Simulation summary

According to GGA-PBE, orthorhombic W3NbS8 (Pmm2) (remark: doubtful) has an electronic density of states near the Fermi level (within about 0.4 eV) of 0.228 states/eV per atom.